a 4-atom Ru cluster on Si(111), with one CH3 on each top Si atom, lowest form found, unreacted with the surface; HSE06+D3(BJ)//r²SCAN+rVV10 (remark: the same calculation in r2SCAN+rVV10 missed its lab check; may include a change of the surface itself; an atom lies within the surface; includes the cost of raising sunken adatoms to the surface); energy gain per atom on clustering of isolated adatoms (positive if clustering is favourable) -2.21 eV
cluster of 4 W atoms on the bare TiN(100) surface, lowest-energy geometry found, no chemical reaction with the support; RPBE (remark: the same calculation in r2SCAN+rVV10 missed its lab check); energy gain per atom on clustering of isolated adatoms (positive if clustering is favourable) 2.34 eV; adatom detachment energy (one atom, final state an isolated adatom) 4.08 eV; energy per atom relative to the bulk metal 2.54 eV; energy released per atom on forming the adsorbed cluster from free gas-phase atoms (positive if exothermic) 5.12 eV; energy required to break up into separate 2- and 2-atom clusters on the surface 3.66 eV
6-atom In cluster on Ru(0001), with a full layer of H in fcc hollows, lowest-energy geometry found, no chemical reaction with the support; r²SCAN+rVV10 (remark: this method missed its lab check; a larger cell may hold a lower, longer shape); energy gain per atom on clustering of isolated adatoms (positive if clustering is favourable) 0.05 eV; adatom detachment energy (one atom, final state an isolated adatom) -0.05 eV; energy released per atom on forming the adsorbed cluster from free gas-phase atoms (positive if exothermic) 2.61 eV; energy required to break up into separate 4- and 2-atom clusters on the surface 0.03 eV; energy required to break up into separate 3- and 3-atom clusters on the surface 0.00 eV
gold cluster (n = 5) on a bare theta-phase TaN(0001) substrate with an tantalum-terminated surface, lowest-energy geometry found, no chemical reaction with the support; r²SCAN+rVV10 (remark: this method missed its lab check; the program warned about an electronic state; the slab's magnetism may be an artefact); energy gain per atom on clustering of isolated adatoms (positive if clustering is favourable) -0.05 eV; adatom detachment energy (one atom, final state an isolated adatom) -0.05 eV; energy per atom relative to the bulk metal -0.86 eV; energy released per atom on forming the adsorbed cluster from free gas-phase atoms (positive if exothermic) 4.68 eV; energy required to break up into separate 3- and 2-atom clusters on the surface -0.03 eV